{"compound": "orthorhombic sodium ditungstate", "space_group": "Cmce", "method": "r2SCAN+rVV10", "εs": 8, "observed": "static permittivity = 8.1 (ceramic, microwave frequency)"}
{"compound": "monoclinic zirconia", "space_group": "P2_1/c", "method": "LDA", "modulus of elasticity in shear (isotropic) [GPa]": 95.8, "Young's modulus (isotropic average) [GPa]": 245, "effective isotropic Poisson ratio": 0.278, "c11 [GPa]": 311, "c12 [GPa]": 179, "c13 [GPa]": 88.7, "observed": "shear modulus = 97 GPa (monoclinic, polycrystal, extrapolated to zero porosity), Young's modulus = 241 GPa (monoclinic), Poisson's ratio = 0.3 (monoclinic, ceramic)"}